Simulation summary

At the r²SCAN ΔSCF level, Zr replacing In paired with an O self-interstitial in bixbyite indium oxide in Ia-3, cubic (charge +1, on the In site with 6 O at 2.13 to 2.23 Å, atom: Zr with 7 O at 2.09 to 2.21 Å, part of the defect) (remark: such values missed their lab check, which had only other elements) shows a ΔEB(Zr 3d) relative to Zr_In (q = +1) of -0.14 eV, a Zr 3d BE shift due to initial-state effects, relative to the Zr-on-In defect at q = +1 of -0.15 eV and a Zr 3d XPS shift due to final-state effects (referenced to zirconium substituting for indium in the +1 charge state) of 0.01 eV.
According to r²SCAN on r²SCAN+rVV10 geometries, a free-standing (101) film of 8 cation layers cut from polar orthorhombic (Pca21) HfO2 (polar axis c, with 3 HF taken up on each face per 36 Å² cell) (remark: not checked against measurements) has a total energy of the corresponding bulk phase relative to the bulk m-phase (P21/c) of 61.7 meV per cation.
At the r²SCAN+rVV10 level, Zr-substituted HfO2 with the tetragonal P42/nmc structure and an Zr cation fraction of 50% (fully relaxed, single Hf16Zr16O64 SQS) (remark: not checked against measurements) shows an arithmetic mean of the Voigt and Reuss bulk moduli of 202 GPa and a polycrystalline shear modulus in the Hill approximation of 76 GPa.
According to rev-vdW-DF2, W(110) with adsorbed AlHBr (remark: this method missed its lab check; some starts fell apart, so it may be short-lived) has an E_f relative to Al(s) and HBr(g) of -3.03 eV.
According to HSE06 ΔSCF on r²SCAN+rVV10 geometries, a C atom (in CH3; bonded to 3 H, and to Si of the surface) of reacted AlMe2Cl (split into CH3Al (on N), CH3 (on Si) and Cl (on Si)) on bare (10-10) face of beta-Si3N4 (coverage 0.76 × 10¹⁴ cm⁻²) (remark: not checked against measurements; other products may be lower) has a C 1s photoelectron binding-energy shift ΔEb, taking C bonded to 3 H and Al in gaseous AlCl(CH3)2 as zero of 0.14 eV.
At the rev-vdW-DF2 level, bond cleavage in Ta(CH3)3Cl* yielding Ta(CH3)3* + Cl* on ε-TaN(10-11) terminated by N atoms (remark: this method puts whole depositions too far uphill) shows an energy change of the surface reaction, each species adsorbed on its own of -0.53 eV.
According to r²SCAN+rVV10, a short-circuited Mo(110)/Hf0.5Zr0.5O2(001)/Mo(110) capacitor with a polar Pca2_1 film (8 cation planes thick, ordered alloy, bcc Mo strained to fit the film, abrupt single-domain model, polarization counted from cubic fluorite, with 1 O removed for each outermost cation at its top interface, polarized toward the top interface, at the interface that the polarization points away from) (remark: not checked against measurements) has an areal number density of film O to electrode Mo contacts of 18.9 per nm², a smallest interatomic separation between film-side O and electrode-side Mo of 2.08 angstrom, an average contact length d_avg from oxygen in the film to molybdenum in the electrode of 2.19 angstrom, an areal number density of film Zr to electrode Mo contacts of 13.9 per nm², a smallest interatomic separation between film-side Zr and electrode-side Mo of 2.92 angstrom and an average contact length d_avg from zirconium in the film to molybdenum in the electrode of 3.37 angstrom.
According to PBE0-D3(BJ) on r²SCAN+rVV10 geometries, one NO molecule in Si32P4O74 supercell representing PSG with Si/P = 8 (passing through a ring of 9 Si, 1 P and 10 O at one periodic cell's bottleneck, centred 1.48 Å from the nearest atom of the undisturbed structure, closest contact 2.53 Å between N of the gas and O of the glass) (remark: not checked against measurements; the glass is a bond-switching model; the search can miss sites where the gas takes an electron or reacts) has a permeation activation energy EP (maximum along the most favorable pathway through the glass, measured from the free gas) of 0.87 eV and a diffusion energy barrier ΔE_diff (top of the easiest pathway through the glass, with the lowest-energy site as zero) of 1.20 eV.
According to r²SCAN, Ti-substituted R3m InGaZnO4 (Ga-site fraction 6.25%, dopant density 7.7×10²⁰ cm⁻³) (crystal with Ga and Zn in separate layers, periodic array of neutral dopants, at the undoped r2SCAN lattice, site symmetry 3m) (remark: not checked against measurements) has a mean bond distance between the titanium atom and its first neighbours of 1.905 angstrom, a shortest distance from Ti to an atom in its first coordination shell of 1.866 angstrom, a length of the longest bond between titanium and its nearest neighbours of 1.977 angstrom, a Ti off-centering distance of 0.01 angstrom and an average bond length of the replaced host atom before doping of 1.932 angstrom.
According to PBEsol on rescaled r²SCAN geometries, a free-standing 1.17 nm thick (001) film of molybdenum disilicide (MoSi2) in I4/mmm, tetragonal (slab of 9 atomic layers cleaved to leave Si 1.29 Å above the underlying Mo plane on each face, upper face carrying an ordered array of 9.7 Cl adatoms per nm²) (remark: this method missed its lab check on elements' work functions) has an average work function of the top and bottom surfaces of 4.85 eV.
According to PBEsol on r²SCAN geometries, Zn on Rh's site at the coherent twin boundary on (111) in Rh in Fm-3m (remark: not checked against measurements) has a segregation energy at the site closest to the fault plane (negative = bound) of -0.089 eV.
According to RPBE//rev-vdW-DF2, SiH2F2(ads) → SiH2F(ads) + F(ads) on Si-terminated tetragonal WSi2(112) has an Ea from the adsorbed reactant of 0.77 eV and a transition-state energy relative to the gas-phase reactant of 0.86 eV.
According to HSE06 on r²SCAN geometries, an O atom (bonded to 2 In, 1 Ga and 1 Zn; 3.22 Å from the defect) at an O vacancy (charge +2; the missing O was bonded to 2 In, 1 Ga and 1 Zn; nearest metals In at 2.3 Å, In at 2.3 Å, Zn at 2.5 Å, Ga at 2.9 Å and In at 3.3 Å) in amorphous In-Ga-Zn-O (In:Ga:Zn = 5:1:3) (remark: such values missed their lab check; a learned potential made the glass; the structure isn't a minimum in HSE06; includes a lasting rearrangement of the glass) has a ¹⁷O quadrupole coupling C_Q (eQV_zz/h) of 2.82 MHz.
At the r²SCAN+rVV10 level, rutile TiO2 with 1 Zn for Ti and 1 O vacancy in 16 formula units (lowest arrangement found, stress-free, space group Cm) (remark: not checked against measurements) shows an effective CN of Zn atoms of 4.9, a maximum zinc offset with respect to its site in the ideal structure of 0.27 angstrom and a maximum oxygen offset with respect to its site in the ideal structure of 0.25 angstrom.
At the r²SCAN+rVV10 level, the reaction Ti-O + H2O → Ti-OH + H-O of one molecule with one Ti-O bond in non-crystalline TiO2 (unreacted host alone, one representative scissile bond (1.92 Å), target Ti centre bound to 6 O, leaving-group O bound to 3 Ti at 97° and 155° to the scissile bond) (remark: a learned potential made the glass) shows a net Bader charge of the titanium atom under attack of 2.31 e and a net atomic charge of the leaving O from Bader analysis of -1.18 e.
According to rev-vdW-DF2, breakdown of CCHC(O)CHC already adsorbed on ruthenium (0001) into CCHCO* and CHC* has a carbon–carbon distance in the transition structure (bond being broken) of 2.08 angstrom, a rigid-slab imaginary frequency at the first-order saddle point, given as a positive number of 350 cm⁻¹, a total net Bader charge of the adsorbed species in the TS geometry of -1.45 e and a zero-point energy correction to the forward activation energy of -0.10 eV.
According to HSE06 on r²SCAN geometries, an O atom (bonded to 3 In and 1 Zn; 2.80 Å from the defect) at interstitial H (charge -1; as H on metal; nearest metals Zn at 1.7 Å, In at 2.0 Å, Zn at 2.7 Å, In at 2.8 Å and In at 3.2 Å) in amorphous In-Zn oxide (In:Zn = 2:1) (remark: such values missed their lab check; a learned potential made the glass; usually not the lowest form at this charge) has a ¹⁷O quadrupole coupling C_Q (eQV_zz/h) of -2.12 MHz.
According to RPBE at r²SCAN's lattice, B at an interstitial site in 4H-silicon carbide in P63mc, hexagonal (4H polytype, charge +3, C3v symmetry, local vibrational mode: the 2nd highest of 2, 2-fold degenerate, in a phonon gap) (remark: its lab check passed, but had no case like this) has a harm. freq. of 649 cm⁻¹.
At the LC-ωPBE level, a threefold-coordinated C atom (Si_3≡C•) near the interface of SiO2 on polar 4H-SiC faces (0.8 Å into the 4H-SiC from interface 2, the C face, (000-1), of 4H-SiC against SiO2, total charge 0, reaction: C• + HF → C-F + H) (remark: one path at one site in one model; not checked against measurements) shows an energy of the initial state with respect to the neutral dangling bond plus free HF of 0.72 eV, a transition-state energy relative to the isolated neutral dangling bond and gas-phase HF of 3.56 eV, an EFS − E(DB⁰) − E(HF, gas) of 2.21 eV and a ΔE_rxn (separated reactants → separated products) of 2.13 eV.
According to PBEsol (partly with r²SCAN force constants) + T-matrix, Ni at an interstitial site in periclase (magnesium oxide) (neutral charge state) (remark: not checked against measurements; rough, as an atom is too loosely held to be harmonic) has a ν_res for phonon scattering of 1.3 THz.
At the LAK on r²SCAN geometries level, an O atom (bonded to 3 In; 3.21 Å from the defect) at an O vacancy (charge 0; the missing O was bonded to 2 In, 1 Ga and 1 Zn; nearest metals In at 1.9 Å, Zn at 2.0 Å, Ga at 2.0 Å, In at 2.1 Å and Zn at 3.3 Å) in amorphous InGaZnO4 (a-InGaZnO4) (remark: such values missed their lab check; a learned potential made the glass) shows a ¹⁷O quadrupole coupling C_Q (eQV_zz/h) of 4.06 MHz.
According to rev-vdW-DF2, aniline adsorbed on Mo(110), with half a layer of O in threefold hollows (2×1) (molecularly adsorbed at 0.89 per nm²) has a length of the shortest adsorbate-to-surface N-Mo bond of 2.39 angstrom.
At the r²SCAN level, 4H-SiC (P63mc) with P on 2.08% of the Si sites (1.0×10²¹ cm⁻³) (periodic array of neutral dopants, site beside 4 C (quasi-cubic), at the undoped r2SCAN lattice, site symmetry 3m, no spin-orbit coupling) (remark: the same calculation in HSE06 missed its lab check; another form is close in energy, and other methods may prefer it) shows a calculated Eg(charged) − Eg(neutral) for the undoped host with as many extra electrons in jellium of -0.009 eV, a m*_opt (undoped host + jellium, same electron concentration) of 0.429 m_e and an unscreened free-carrier plasma energy of the undoped crystal with as many electrons and a uniform neutralising background of 1.80 eV.
At the PBEsol on r²SCAN+rVV10 geometries level, an antipolar o-ZrO2 (211) film (Pbca, freestanding, 5 cation layers thick) (orientation given for a 10.1 × 5.3 × 5.1 Å bulk cell, each surface carrying 8 adsorbed H2O per 91 Å²) (remark: not checked against measurements; some molecules are loosely bound and turn easily; sensitive to the arrangement of H) shows an absolute vacuum-level difference between the two surfaces of 0.00 eV.
At the ωB97M-V//r²SCAN+rVV10 with a CCSD(T) cluster correction level, the etch step (*O)3Si(OH) + HF(g) + NH3(g) → (*O)3SiF + H2O(g) + NH3(g) (HF replacing OH, with NH3 as the proton's relay) on OH-terminated a-SiO2, 4.1 OH/nm² (one Si at the site coordinated before the step to O at 1.60, 1.63, 1.64 and 1.64 Å, 1.45 nm² simulation cell) (remark: r2SCAN+rVV10 missed its lab check on barriers; a higher saddle may lie on the way; one patch of a glass that a learned potential made; one site of one small amorphous model; the surface is metastable, as it has a lower form) shows an energy barrier from the adsorbed state of 0.90 eV, a relative energy of the transition state, with the separated reactants as zero of -0.65 eV, a reverse activation energy from an intermediate of 0.38 eV and an overall activation barrier including product desorption (maximum energy increase from any state to a subsequent one) of 1.30 eV.
According to GGA-PBEsol, the band of the O-H stretch of hydrogen-bonded OH bonded to Si (one mode per cell) at the reacting site after the step O-H* + Hf(NEtMe)4 → O-Hf(NEtMe)3* + HNEtMe on Si(100)-(2×1), with one OH and one H on each dimer, and every OH on the same side of the row (1.2 nm² cell) (remark: not checked against measurements; the product may have lower forms) has an out-of-plane IR intensity per cell of 500 km/mol.
At the HISS level, V_O near the a-HfO2/a-InGa3Zn2O8 interface (a-InGa3Zn2O8 side, 1.4 Å from interface 1, local coordination 2 Ga + 1 Hf) (remark: one site in one model; includes a wider rearrangement of the stack; not converged with the cell's size; a lower structure may be missing; the same calculation in HSE06 missed its lab check) shows a spacing of the (q/q−1) and (q+1/q) charge transition levels, U_eff = ε(q/q−1) − ε(q+1/q), at q = +1 of -2.46 eV.
According to HSE06 on r²SCAN geometries, an O atom (bonded to 4 In; 3.90 Å from the defect) at interstitial H (charge +1; as a hydroxyl; nearest metals In at 2.5 Å, In at 2.6 Å, In at 2.8 Å, In at 2.9 Å and In at 2.9 Å) in amorphous In-Ga-Zn oxide (In:Ga:Zn = 10:1:1) (remark: such values missed their lab check; a learned potential made the glass; the structure isn't a minimum in HSE06; includes a lasting rearrangement of the glass) has a ¹⁷O quadrupole coupling C_Q (eQV_zz/h) of 1.80 MHz.
At the r²SCAN+rVV10 level, single yttrium adatom on suspended monolayer SnS2 (1T polytype) without defects (at the transition state for crossing the sheet) (remark: the spin state depends on the k-mesh; a lower path may be missing) shows a local magnetic moment on the Y atom from Hirshfeld partitioning of 0.01 μ_B and a total magnetic moment of 1 μ_B.
According to PBE0-D3(BJ)/SMD//B3LYP-D4 with no outer waters, the aqueous conversion of [Ti(C9H6NO)(OH)3(H2O)] (distorted octahedral, singlet, ligand bound by 1 phenolic O and 1 ring N) to [Ti(C9H6NO)(OH)3] (trigonal bipyramidal, singlet, ligand bound by 1 phenolic O and 1 ring N) (balanced by liquid water; ligand, in any protonation state: 8-hydroxyquinolinate) (remark: not checked against measurements) has a ΔG°(25 °C) of -3.4 kJ mol⁻¹.
At the r²SCAN+rVV10//rev-vdW-DF2 level, F atom transfer from adsorbed CCCC(CF)O to the Al-terminated θ-CuAl2(001) surface, leaving CCCC(C)O* (remark: not checked against measurements; the surface itself rearranges) shows an energy change of the surface reaction, each species adsorbed on its own of -2.01 eV.
According to optB88-vdW//rev-vdW-DF2, SiH3SiH* → SiH3* + SiH* on Si-terminated TaSi2(10-12) (remark: the same calculation in rev-vdW-DF2 missed its lab check) has an Ea from the adsorbed reactant of 0.39 eV.